crystal	symmetry	case	method	remark	result
ordered CuIn0.5Ga0.5S2	I-42m	at 1.5 GPa	r2SCAN	-	directionally averaged hole effective mass (harmonic mean) 0.374 m0
Xe	Im-3m	-	HSEsol	doubtful	directionally averaged hole effective mass (harmonic mean) 2.019 m0
orpiment (As2S3)	-	biaxial ε∥ = +1%, (010) plane	r2SCAN+D3(BJ)	-	directionally averaged hole effective mass (harmonic mean) 1.172 m0; strain energy 1.099 meV/atom; average in-plane stress (tensile positive) 0.817 GPa
SnPSe	Pnna	-	rev-vdW-DF2	-	directionally averaged hole effective mass (harmonic mean) 0.451 m0
HfSiO4	I41/amd	+1% uniaxial strain along [001]	AM05	-	directionally averaged hole effective mass (harmonic mean) 2.256 m0; strain energy 1.224 meV/atom; axial stress under uniaxial loading (tensile positive) 3.827 GPa
ordered AgAl0.5In0.5O2	P2/m	-	r2SCAN	-	directionally averaged hole effective mass (harmonic mean) 0.760 m0
Sr2AsBr	R-3m	-	GLLB-SC	-	directionally averaged hole effective mass (harmonic mean) 0.825 m0
KLuTe2	R-3m	-	PBEsol	-	directionally averaged hole effective mass (harmonic mean) 0.283 m0